Simulation summary

HSE06, as a correction to r2SCAN+rVV10 run on HgCd2SeS2 [Cmc21], (100) surface finished: ionization energy of the lowest-energy surface (HSE06) = 6.27 eV, electron affinity (EA) from the HSE06 hybrid functional = 4.83 eV